Formula & Case & Method & Remark & Result \\
\hline
Si(001)-(2×1) surface terminated with hydrogen except at the reaction site & band of the antisymmetric deformation of SiH3 bonded to Si (mixed with the antisymmetric deformation of SiH3 bonded to Ge; 2 modes per cell) at the reacting site after the step Si2H6(g) → SiH3* + SiH3* (at neighbouring atoms of two dimers in one row (bare Si and bare Ge)), 2.4 nm² cell & PBEsol & the product may have lower forms & ω$_{harm}$ (intensity-weighted mean) 891 cm^-1 \\
OH-terminated α-cristobalite SiO$_{2}$(101) with 4.9 single Si-OH groups per nm² & band of the Si-O stretch of OH bonded to Si (mixed with the motion of the slab's own bonds; one mode per cell) at the reacting site after the step O-H* + InMe3 → O-InMe2* + CH4, 1.6 nm² cell & PBEsol & such values missed their lab check in r2SCAN+rVV10; the product may have lower forms & ν̃_harm 906 cm^-1 \\